Computed values

r2SCAN run on tetragonal RbMg4Tl5 intermetallic in P4/mmm finished: wavelength of the reflectance dip = 430 nm, reflectance at the dip = 56 %
r2SCAN run on hexagonal Sc3NiPd2Ga3 intermetallic in P-62m finished: wavelength of the reflectance dip = 400 nm, reflectance at the dip = 46 %
r2SCAN+rVV10 run on rhombohedral P1 Pt3 Te4 Y8 in R-3m finished: wavelength of the reflectance dip = 690 nm, reflectance at the dip = 18 %
r2SCAN+rVV10 run on orthorhombic Cd1 Cu2 Ge1 Se2 Te2 in Fmm2 finished: wavelength of the reflectance dip = 620 nm, reflectance at the dip = 26 %
r2SCAN run on tetragonal NbVRh2 intermetallic in P4/mmm finished: wavelength of the reflectance dip = 690 nm, reflectance at the dip = 59 %
r2SCAN run on hexagonal Y3Au2In3 intermetallic in P-62m finished: wavelength of the reflectance dip = 510 nm, reflectance at the dip = 46 %
r2SCAN run on Ca2Ni2Zn3 in C2/m finished: wavelength of the reflectance dip = 480 nm, reflectance at the dip = 49 %
r2SCAN run on orthorhombic Pd3Au2In8 intermetallic in Cmmm finished: wavelength of the reflectance dip = 660 nm, reflectance at the dip = 63 %
r2SCAN run on rhombohedral Li6Pt2Cu intermetallic in R-3m finished: wavelength of the reflectance dip = 610 nm, reflectance at the dip = 44 %
r2SCAN run on tetragonal Mn6NiPt intermetallic in P4/mmm finished: wavelength of the reflectance dip = 650 nm, reflectance at the dip = 50 %
r2SCAN run on tetragonal ScTiIrGa intermetallic in P4mm finished: wavelength of the reflectance dip = 400 nm, reflectance at the dip = 45 %
r2SCAN run on orthorhombic Sr2IrZn intermetallic in Amm2 finished: wavelength of the reflectance dip = 410 nm, reflectance at the dip = 43 %